VSnO2 (R-3m), Pb substituting for Sn, 25% Pb
functional: TM
DOS near E_F (about ±0.4 eV): 0.558 states/eV per atom
spin polarisation near the Fermi level: 80.21 %
total spin moment m_s of the cell: 7.465 μ_B
maximum spin magnetic moment on a single atom: 1.758 μ_B

Ta3Nb3W2C4 (P3m1)
functional: HSE03
DOS near E_F (about ±0.4 eV): 0.308 states/eV per atom

inverse spinel NiCo2O4 (Imma), manganese-on-cobalt substitution (6-fold site), 1/8 substitution
functional: DFT (PBEsol)
remark: doubtful
DOS near E_F (about ±0.4 eV): 0.489 states/eV per atom
spin polarisation near the Fermi level: -73.35 %
total spin moment m_s of the cell: 10 μ_B
maximum spin magnetic moment on a single atom: 2.439 μ_B

Mo2ZnO4 (P-1), neutral zinc-site vacancy, 42 atoms per supercell
functional: HSE06 hybrid DFT
DOS near E_F (about ±0.4 eV): 0.125 states/eV per atom